Computed values

compound; symmetry; system; functional; remark; a_iso(²⁷Al) [MHz]; axial part b of the aluminum-27 hyperfine interaction (A∥ = A_iso + 2b) [MHz]
aluminum nitride AlN; -; P-on-Al substitution, charge -1, spin 1/2, about Cs symmetry, nucleus: Al with 4 N at 1.87 to 1.94 Å, 3.09 Å from the atom with the most spin, mean of 2 alike; DD-PBE0 on HSE06 geometries; "this charge is never the stable one; the isotropic part lacks core polarization"; 6.66; 0.69
alpha-Al2O3; R-3c; Mg on Al's site next to a vacancy of O, charge 0, spin 1/2, about C1 symmetry, nucleus: Al with 5 O at 1.84 to 1.96 Å, with the most spin; DD-PBE0 on HSE06 geometries; the isotropic part lacks core polarization; 195; 16.3
alpha-quartz SiO2; P3221; Al on Si's site, charge 0, spin 1/2, about C1 symmetry, nucleus: Al with 4 O at 1.69 to 1.83 Å, part of the defect, 1.83 Å from the atom with the most spin; HSE06; "HSE06, which gave the structure, may spread the hole too far; the isotropic part lacks core polarization"; -23.4; 0.76